First-principles data

AlNbO$_{4}$ in I$\bar{4}$m2, tetragonal | DD-r2SCANH | calculated bandgap energy 3.84 eV
Hf$_{3}$S$_{2}$Se$_{3}$Te in P3m1, trigonal | HSE06 | calculated bandgap energy 0.00 eV